Computed values

Compound & Symmetry & Method & Result & measured \\
\hline
LuGaO₃ (lutetium gallium oxide) & P6₃cm & DFT (r2SCAN) & lattice thermal conductivity along a at 300 K by the Boltzmann equation in r2SCAN 14.18 W/(m K); lattice thermal conductivity along b at 300 K by the Boltzmann equation in r2SCAN 14.18 W/(m K); lattice thermal conductivity along c at 300 K by the Boltzmann equation in r2SCAN 17.03 W/(m K); free path beyond which half of the heat is carried at 300 K by the Boltzmann equation in r2SCAN 142.7 nm; mean lattice thermal conductivity with one isotope of each element at 300 K by the Boltzmann equation in r2SCAN 15.31 W/(m K); share of the heat-carrying phonons' scattering that is by four-phonon collisions at 300 K by the Boltzmann equation in r2SCAN 3.5 % & - \\
delafossite CuGaO2 & R-3m & DFT (r2SCAN) & lattice thermal conductivity along a at 300 K by the Boltzmann equation in r2SCAN 23.24 W/(m K); lattice thermal conductivity along b at 300 K by the Boltzmann equation in r2SCAN 23.24 W/(m K); lattice thermal conductivity along c at 300 K by the Boltzmann equation in r2SCAN 42.98 W/(m K); free path beyond which half of the heat is carried at 300 K by the Boltzmann equation in r2SCAN 125.7 nm; mean lattice thermal conductivity with one isotope of each element at 300 K by the Boltzmann equation in r2SCAN 30.37 W/(m K); share of the heat-carrying phonons' scattering that is by four-phonon collisions at 300 K by the Boltzmann equation in r2SCAN 14.6 % & - \\
KAuSe₂ (potassium gold selenide) & P4/mbm & DFT (r2SCAN) & lattice thermal conductivity along a at 300 K by the Boltzmann equation in r2SCAN 0.63 W/(m K); lattice thermal conductivity along b at 300 K by the Boltzmann equation in r2SCAN 0.63 W/(m K); lattice thermal conductivity along c at 300 K by the Boltzmann equation in r2SCAN 6.92 W/(m K); free path beyond which half of the heat is carried at 300 K by the Boltzmann equation in r2SCAN 18.4 nm; mean lattice thermal conductivity with one isotope of each element at 300 K by the Boltzmann equation in r2SCAN 2.75 W/(m K); share of the heat-carrying phonons' scattering that is by four-phonon collisions at 300 K by the Boltzmann equation in r2SCAN 15.2 % & - \\
Ca₃CdO₄ (calcium cadmium oxide) & Imm2 & DFT (r2SCAN) & lattice thermal conductivity along a at 300 K by the Boltzmann equation in r2SCAN 11.53 W/(m K); lattice thermal conductivity along b at 300 K by the Boltzmann equation in r2SCAN 18.53 W/(m K); lattice thermal conductivity along c at 300 K by the Boltzmann equation in r2SCAN 8.79 W/(m K); free path beyond which half of the heat is carried at 300 K by the Boltzmann equation in r2SCAN 85.2 nm; mean lattice thermal conductivity with one isotope of each element at 300 K by the Boltzmann equation in r2SCAN 13.15 W/(m K); share of the heat-carrying phonons' scattering that is by four-phonon collisions in r2SCAN at 300 K 8.85 % & - \\
BiZrO₄ (bismuth zirconium oxide) & P-1 & DFT (r2SCAN) & lattice thermal conductivity along a at 300 K by the Boltzmann equation in r2SCAN 2.49 W/(m K); lattice thermal conductivity along b at 300 K by the Boltzmann equation in r2SCAN 2.35 W/(m K); lattice thermal conductivity along c at 300 K by the Boltzmann equation in r2SCAN 2.16 W/(m K); free path beyond which half of the heat is carried at 300 K by the Boltzmann equation in r2SCAN 21.6 nm; mean lattice thermal conductivity with one isotope of each element at 300 K by the Boltzmann equation in r2SCAN 2.35 W/(m K); share of the heat-carrying phonons' scattering that is by four-phonon collisions at 300 K by the Boltzmann equation in r2SCAN 7.8 % & - \\
Mg2InPN4 & Pmn21 & DFT (r2SCAN) & lattice thermal conductivity along a at 300 K by the Boltzmann equation in r2SCAN 33.42 W/(m K); lattice thermal conductivity along b at 300 K by the Boltzmann equation in r2SCAN 25.26 W/(m K); lattice thermal conductivity along c at 300 K by the Boltzmann equation in r2SCAN 32.06 W/(m K); free path beyond which half of the heat is carried at 300 K by the Boltzmann equation in r2SCAN 355.5 nm; mean lattice thermal conductivity with one isotope of each element at 300 K by the Boltzmann equation in r2SCAN 30.79 W/(m K); share of the heat-carrying phonons' scattering that is by four-phonon collisions at 300 K by the Boltzmann equation in r2SCAN 2.2 % & - \\
ilmenite-type MgSnO₃ & R-3 & r2SCAN+rVV10 & lattice thermal conductivity along a at 300 K by the Boltzmann equation in r2SCAN 15.05 W/(m K); lattice thermal conductivity along b at 300 K by the Boltzmann equation in r2SCAN 15.05 W/(m K); lattice thermal conductivity along c at 300 K by the Boltzmann equation in r2SCAN 14.22 W/(m K); free path beyond which half of the heat is carried at 300 K by the Boltzmann equation in r2SCAN 101.7 nm; mean lattice thermal conductivity with one isotope of each element at 300 K by the Boltzmann equation in r2SCAN 15.15 W/(m K); share of the heat-carrying phonons' scattering that is by four-phonon collisions at 300 K by the Boltzmann equation in r2SCAN 3.3 % & MgSnO3 (phase not stated): thermal conductivity = 0.0761 W/(cm K) (317.3 K, bulk density 5.18 g/cm3, water absorption 0.26%), thermal conductivity = 0.0808 W/(cm K) (321.7 K, bulk density 5.18 g/cm3, water absorption 0.26%) \\
Zn₂GeS₄ & I-42m & r2SCAN+rVV10 & lattice thermal conductivity along a at 300 K by the Boltzmann equation in r2SCAN 10.05 W/(m K); lattice thermal conductivity along b at 300 K by the Boltzmann equation in r2SCAN 10.05 W/(m K); lattice thermal conductivity along c at 300 K by the Boltzmann equation in r2SCAN 16.76 W/(m K); free path beyond which half of the heat is carried at 300 K by the Boltzmann equation in r2SCAN 147.4 nm; mean lattice thermal conductivity with one isotope of each element at 300 K by the Boltzmann equation in r2SCAN 12.86 W/(m K); share of the heat-carrying phonons' scattering that is by four-phonon collisions at 300 K by the Boltzmann equation in r2SCAN 9.6 % & - \\